DFT results

DFT (r2SCAN) gives cubic PtTiSi in F-43m (remark: doubtful) a density of states within about 0.2 eV of the Fermi level of 0.824 states/eV per atom and a spin polarisation near the Fermi level of 70.27 %.

LAK gives monoclinic VPtS4 in P2/m a density of states within about 0.2 eV of the Fermi level of 0.396 states/eV per atom, a spin polarisation near the Fermi level of 66.55 % and a largest spin moment on one atom of 1.302 μB.

DFT (r2SCAN) predicts that tetragonal TaNb2B2 in P4/mbm ((001) biaxial strain, ε = +4.5%) has a density of states within about 0.2 eV of the Fermi level of 0.330 states/eV per atom, an energy relative to the unstrained cell of 80.49 meV/atom and a mean in-plane stress, positive in tension of 20.46 GPa.

vdW-DF2 predicts that orthorhombic TiSi in Cmmm ((100) biaxial strain, ε = +2%) has a density of states within about 0.2 eV of the Fermi level of 0.662 states/eV per atom and a mean in-plane stress, positive in tension of 3.072 GPa.